Tm2Tl3SbS6 (#12) was studied in r2SCAN+rVV10, where its electron DOS effective mass equals 0.39 m_e, its Nc at room temperature equals 6.2e+18 cm⁻³, its energy of the next conduction band above the lowest one equals 1.08 eV, its hole mass equals 0.51 m_e, its valence-band density-of-states effective mass equals 0.52 m_e and its effective density of states in the valence band at room temperature equals 9.4e+18 cm⁻³.

Within r2SCAN+rVV10, RaPoI (Immm) is found to have an electron DOS effective mass of 2.2 m_e, a Nc at room temperature of 8.4e+19 cm⁻³, an energy of the next conduction band above the lowest one of 1.75 eV, a hole mass of 1.2 m_e, a valence-band density-of-states effective mass of 2.3 m_e and an effective density of states in the valence band at room temperature of 8.7e+19 cm⁻³.

Within DFT (r2SCAN), AlPbNaF6 (#163) is found to have an electron DOS effective mass of 0.81 m_e, a Nc at room temperature of 1.8e+19 cm⁻³, an energy of the next conduction band above the lowest one of 1.05 eV, a hole mass of 1.5 m_e, a valence-band density-of-states effective mass of 2.2 m_e and an effective density of states in the valence band at room temperature of 8.3e+19 cm⁻³.

Na2CaMgF6 (P21/c) was studied in DFT (r2SCAN), where its electron DOS effective mass equals 0.57 m_e, its Nc at room temperature equals 1.1e+19 cm⁻³, its energy of the next conduction band above the lowest one equals 2.08 eV, its hole mass equals 11 m_e, its valence-band density-of-states effective mass equals 24 m_e and its effective density of states in the valence band at room temperature equals 3e+21 cm⁻³.

spinel MgSc2Se4 (Fd-3m) was studied in DFT (r2SCAN), where its electron DOS effective mass equals 0.54 m_e, its Nc at room temperature equals 9.9e+18 cm⁻³, its energy of the next conduction band above the lowest one equals 0.19 eV, its hole mass equals 0.85 m_e, its valence-band density-of-states effective mass equals 2.0 m_e and its effective density of states in the valence band at room temperature equals 7e+19 cm⁻³.

Within r2SCAN+U+rVV10, CoCs2Cl4 (#62) is found to have an electron DOS effective mass of 15 m_e, a Nc at room temperature of 1.5e+21 cm⁻³, a ΔE to next CB (same spin) of 0.00 eV, a hole mass of 13 m_e, a valence-band density-of-states effective mass of 8.2 m_e and an effective density of states in the valence band at room temperature of 5.9e+20 cm⁻³.

Sr2CuTaO6 (Fm-3m) was studied in DFT (r2SCAN), where its electron DOS effective mass equals 9.1 m_e, its Nc at room temperature equals 6.9e+20 cm⁻³, its ΔE to next CB (same spin) equals 0.00 eV, its hole mass equals 1.5 m_e, its valence-band density-of-states effective mass equals 5.4 m_e and its effective density of states in the valence band at room temperature equals 3.2e+20 cm⁻³.

Pr4NdN5 (I4) was studied in DFT (r2SCAN), where its electron DOS effective mass equals 0.17 m_e, its Nc at room temperature equals 1.7e+18 cm⁻³, its energy of the next conduction band above the lowest one equals 1.30 eV, its hole mass equals 0.47 m_e, its valence-band density-of-states effective mass equals 1.9 m_e and its effective density of states in the valence band at room temperature equals 6.4e+19 cm⁻³.